Calculated properties

NaTiSe$_{2}$ [R$\bar{3}$m, no. 166] / r²SCAN / imaginary dielectric function ε$_{2}$ (interband only) at 0.5 eV: 22 / imaginary dielectric function ε$_{2}$ (interband only) at 0.75 eV: 7.4 / imaginary dielectric function ε$_{2}$ (interband only) at 1 eV: 1.9 / imaginary dielectric function ε$_{2}$ (interband only) at 1.25 eV: 0.98 / imaginary dielectric function ε$_{2}$ (interband only) at 1.5 eV: 0.65 / imaginary dielectric function ε$_{2}$ (interband only) at 2 eV: 0.83